Computed values

r²SCAN run on Al2SrS4 [#97], +1.6% biaxial strain parallel to (110) finished: ε(0) = 9.2
PBEsol run on AgYNa2Br6 [#146] finished: ε(0) = 7.0
PBEsol run on Al3CuP2Se2 [#115] (remark: doubtful) finished: ε(0) = 10.3
PBEsol run on AlPtTa [#216] (remark: doubtful) finished: ε(0) = 29.3